formula & symmetry & system & experiment & functional & remark & result \\
\hline
ordered V$_{3}$W$_{0.5}$Mo$_{0.5}$ & Amm2, no. 38 & Ta$_{\mathrm{Mo}}$, 1 out of 4 & - & hybrid DFT (HSE06) & - & density of states within about 0.4 eV of the Fermi level 0.913 states/eV per atom \\
L12 MnPt3 & Pm-3m & - & ordered moment = 3.6 μB (for Mn) & hybrid DFT (HSE06) & - & density of states within about 0.4 eV of the Fermi level 0.503 states/eV per atom; spin polarisation near the Fermi level 18.11 %; largest spin moment on one atom 4.307 μB \\
NbS & P-3m1, no. 164 & vanadium substituting for Nb, 1 out of 18 & - & GFN1-xTB (tight binding) & - & density of states within about 0.4 eV of the Fermi level 1.747 states/eV per atom \\
HfSe$_{2}$Te$_{2}$Zr & P-3m1, no. 164 & Bi$_{\mathrm{Se}}$ (next to 3 Hf), 1 out of 16 & - & MS-B86bl & - & density of states within about 0.4 eV of the Fermi level 0.233 states/eV per atom \\
InMn$_{4}$Zr & F-43m, no. 216 & - & - & hybrid DFT (HSE06) & - & density of states within about 0.4 eV of the Fermi level 0.403 states/eV per atom; spin polarisation near the Fermi level -32.99 %; largest spin moment on one atom 4.167 μB \\
BrCl$_{5}$Cs$_{2}$Os & I4mm, no. 107 & I$_{\mathrm{Br}}$, 1 out of 4 & - & DFT-PBEsol & - & density of states within about 0.4 eV of the Fermi level 0.460 states/eV per atom; spin polarisation near the Fermi level -85.95 %; net spin moment of the cell 8 μB; largest spin moment on one atom 1.224 μB \\
As$_{2}$BiPd$_{7}$ & Fmmm, no. 69 & - & - & r2SCAN+SOC & - & density of states within about 0.4 eV of the Fermi level 0.455 states/eV per atom \\
AsInPd$_{3}$ & P1, no. 1 & neutral V$_{\mathrm{Pd}}$ (site 6 of 6), cell size N$_{atoms}$ = 30 & - & optB88-vdW & - & density of states within about 0.4 eV of the Fermi level 0.414 states/eV per atom \\
NbWSi3C5 & P3m1 & neutral C vacancy (site 4 of 5), 40-atom cell & - & N12 & - & density of states within about 0.4 eV of the Fermi level 0.261 states/eV per atom \\
Cu$_{2}$MgSc & P4/mmm, no. 123 & Au$_{\mathrm{Cu}}$, 1 out of 16 & - & DFT (r2SCAN) & - & density of states within about 0.4 eV of the Fermi level 0.489 states/eV per atom \\
Ge$_{2}$NiSrZn & F222, no. 22 & - & - & GAM & - & density of states within about 0.4 eV of the Fermi level 0.480 states/eV per atom \\
Ag$_{2}$GeS$_{4}$Sb & Pmn2$_{1}$, no. 31 & Te$_{\mathrm{Sb}}$, 1 out of 4 & - & hybrid DFT (HSE06) & - & density of states within about 0.4 eV of the Fermi level 0.097 states/eV per atom \\
Pd3In2S2 & R-3m & N substituting for S, 1 in 8 & - & AM05 & - & density of states within about 0.4 eV of the Fermi level 0.427 states/eV per atom \\
Al$_{3}$Pd & P2$_{1}$/m, no. 11 & - & - & HISS & - & density of states within about 0.4 eV of the Fermi level 0.202 states/eV per atom \\
Hf2CrMn3 & R-3m & - & - & DFT (r2SCAN) & doubtful & density of states within about 0.4 eV of the Fermi level 0.609 states/eV per atom; spin polarisation near the Fermi level 9.35 %; largest spin moment on one atom 2.134 μB \\
TaNb12Sb3 & Pmmm & neutral Sb-on-Nb antisite (site 2 of 5), 32-atom cell & - & hybrid DFT (HSE06) & doubtful: the average over energy may be far from the value at the Fermi level itself, and can even change the other way & density of states within about 0.4 eV of the Fermi level 0.521 states/eV per atom \\